According to HSE06 on r2SCAN geometries, the P-4m2 phase of GaAlAs2 in which carbon substitutes for 6.25% of the arsenic atoms (1.4×10²¹ dopants per cm³) (neutral dopants arranged periodically in an ordered alloy, fixed undoped r2SCAN cell, without spin-orbit interaction) (remark: this method missed its lab check) has a calculated dopant-induced band-gap change ΔEg between host-derived band edges of -0.094 eV. According to LAK on r2SCAN geometries, InAlP2(P-4m2):S_P 1.56%, 3.4×10²⁰ cm⁻³ (neutral dopants arranged periodically in an ordered alloy, fixed undoped r2SCAN cell, without spin-orbit interaction) (remark: the same calculation in HSE06 missed its lab check) has a calculated dopant-induced band-gap change ΔEg between host-derived band edges of -0.017 eV. At the TASK on r2SCAN geometries level, rutile GeO2 (P42/mnm) doped with Mo on 4.17% of the Ge sites (1.5×10²¹ cm⁻³) (periodic dopants in the neutral charge state, lattice vectors of the r2SCAN-relaxed undoped host, spin-orbit effects omitted) (remark: not checked against measurements; other states lie between the host-like edges) shows a calculated dopant-induced band-gap change ΔEg between host-derived band edges of 0.209 eV. At the HSE06 on r2SCAN geometries level, cubic SrTiO3 (Pm-3m) with F at 2.08% of the O positions and a dopant density of 1.0 × 10²¹ /cm³ (periodic dopants in the neutral charge state, lattice vectors of the r2SCAN-relaxed undoped host, spin-orbit effects omitted) (remark: this method missed its lab check; forms that distort the whole host were lower) shows a calculated dopant-induced band-gap change ΔEg between host-derived band edges of 0.109 eV. At the LAK on r2SCAN geometries level, Sb-site-doped InSb (F-43m) with 9.0×10²⁰ Bi atoms per cm³ (6.25% of that sublattice) (non-SOC calculation, ordered array of charge-neutral dopants, undoped r2SCAN+rVV10 cell parameters) (remark: the same calculation in HSE06 missed its lab check) shows a calculated dopant-induced band-gap change ΔEg between host-derived band edges of -0.095 eV. According to LAK on r2SCAN geometries, AlP (F-43m) with Ge on 1.56% of the Al sites (3.8×10²⁰ cm⁻³) (periodic array of neutral dopants, at the undoped r2SCAN lattice, no spin-orbit coupling) (remark: the same calculation in HSE06 missed its lab check; dopant states pin the Fermi level, so the carrier count is an estimate) has a calculated dopant-induced band-gap change ΔEg between host-derived band edges of -0.006 eV. At the LAK on r2SCAN geometries level, Hf-doped α-Ga2O3 (space group R-3c), 1.56% Hf on the Ga sublattice, 6.5×10²⁰ cm⁻³ (periodic dopants in the neutral charge state, lattice vectors of the r2SCAN-relaxed undoped host, spin-orbit effects omitted) (remark: the same calculation in HSE06 missed its lab check) shows a calculated dopant-induced band-gap change ΔEg between host-derived band edges of 0.050 eV. According to HSE06 on r2SCAN geometries, BAs (F-43m) with a substitutional germanium concentration of 1.1×10²¹ cm⁻³ (3.12% of the arsenic sublattice) (periodic dopants in the neutral charge state, lattice vectors of the r2SCAN-relaxed undoped host, spin-orbit effects omitted) (remark: this method missed its lab check) has a calculated dopant-induced band-gap change ΔEg between host-derived band edges of -0.101 eV. At the r²SCAN level, Sb-site-doped AlSb (F-43m) with 5.4×10²⁰ O atoms per cm³ (3.12% of that sublattice) (q = 0 dopants in a periodic supercell, undoped-host r2SCAN+rVV10 lattice parameters, 3m site symmetry, scalar-relativistic) (remark: not checked against measurements; other states lie between the host-like edges) shows a calculated dopant-induced band-gap change ΔEg between host-derived band edges of 0.042 eV. At the TASK on r2SCAN geometries level, La-substituted In2O3 (Ia-3, 1.56% of In atoms replaced, dopant density 4.8×10²⁰ cm⁻³) (periodically repeated neutral dopants, site with 6 O neighbors and point symmetry 2, r2SCAN lattice constants of the pristine host, no SOC) (remark: the same calculation in HSE06 missed its lab check; another form is close in energy, and other methods may prefer it) shows a calculated dopant-induced band-gap change ΔEg between host-derived band edges of 0.066 eV. At the TASK on r2SCAN geometries level, monoclinic β-Ga2O3 (C2/m) with 8.33% of the Ga atoms replaced by Mn (3.2×10²¹ cm⁻³) (r2SCAN cell dimensions of the dopant-free crystal, periodic neutral dopants on 6-coordinate sites with O ligands, local point group m, spin-orbit effects excluded) (remark: not checked against measurements; another form is close in energy, and other methods may prefer it; other states lie between the host-like edges) shows a calculated dopant-induced band-gap change ΔEg between host-derived band edges of 0.199 eV. At the TASK on r2SCAN geometries level, GaAs (F-43m) with a substitutional tin concentration of 1.4×10²¹ cm⁻³ (6.25% of the arsenic sublattice) (periodic dopants in the neutral charge state, lattice vectors of the r2SCAN-relaxed undoped host, spin-orbit effects omitted) (remark: the same calculation in HSE06 missed its lab check) shows a calculated dopant-induced band-gap change ΔEg between host-derived band edges of -0.219 eV.